{"compound": "interstitial S atom beneath the PtSi(011) surface with Si termination", "system": "axes b < a < c, 1.3 S atoms/nm², most stable site 2.37 to 4.73 Å deep", "method": "rev-vdW-DF2", "remark": "this method missed its lab check on pure metals; metastable, as a structure with a displaced host atom lies lower", "absorption energy (S taken from gaseous H2S minus H2, negative if exothermic) [eV]": 3.36, "energy relative to S on the surface [eV]": 4.33}
{"compound": "diffusion of the pair of substitutional Ti and a vacancy on Si sites along the coincidence interface of tetragonal MoSi2(110) with Ti-terminated TiN(111)", "system": "4:9 coincidence cell, rotation angle 0.1°, TiN strained by 0.9% and 0.6%", "method": "RPBE", "remark": "the same calculation in r2SCAN missed its lab check; an idealized interface", "segregation energy from the same defect in bulk MoSi2 (negative if bound) [eV]": -0.77}